Computed values

crystal & space group & system & functional & remark & result & lab value \\
\hline
GeSiN₂O & Cc, #9 & - & GGA-PBEsol & doubtful: it includes the strain energy of another functional's geometry & E_form -1.14 eV/atom & - \\
BaSrTi₂O₆ & P4mm, #99 & uniaxial ε_[110] = +1.6%, ε_⊥ = 0 & GGA-PBEsol & - & effective mass of electrons 0.58 m₀ & - \\
L12 Pd₃Fe & - & - & BLYP & - & V/N 15.6 Å³/atom & - \\
TiO₂ & P3₂21, #154 & - & rSCAN & - & E_form -3.18 eV/atom & TiO2 (phase not stated): formation enthalpy = -938.7 kJ/mol (298 K) \\
TiMoGeSi₃ & C2, #5 & biaxially strained by -1.5% in the (001) plane & GGA-PBEsol & - & longest Ge bond length in the first coordination shell 2.741 Å; ε_zz (z normal to the (001) plane) 0.861 % & - \\
CoPt3Ge2Si2 & P4mm & on the lattice of CoNi3Ge2Si2 & GGA-PBEsol & - & mean nearest-neighbour (NN) spacing 2.327 Å; average distance from the Pt site to its 10 nearest neighbors 2.530 Å & - \\
Pt & - & - & WC & - & density of states within about 0.2 eV of the Fermi energy 1.865 states/eV per atom; average electron speed at the Fermi level 4.155 10⁵ m/s & - \\
SnWSe₄ & P2/m, #10 & - & rev-vdW-DF2 & - & average distance from the W site to its 6 nearest neighbors 2.555 Å & - \\
RuV2WO10 & Pmn21 & +3% biaxial strain in the (001) plane, other dimensions held & GGA-PBE & - & energy relative to the unstrained structure 17.36 meV/atom; average in-plane normal stress (+ tensile, − compressive) 5.289 GPa & - \\
Hf₂Ta₃WC₆ & Cm, #8 & biaxially strained by +2% in the (001) plane & r²SCAN & - & calculated VBM–CBM gap 0.00 eV & - \\
Cd₅Se₂Te₃ & I4̄m2, #119 & - & GGA-PBEsol & - & a 4.494 Å; unit cell dimension c 31.44 Å; ρ 5.768 g/cm³; mean nearest-neighbour (NN) spacing 2.719 Å & - \\
ZrMoPt₄Si₆ & Pm, #6 & - & PET-OMat-S (machine-learned potential) & - & bulk modulus 159 GPa & - \\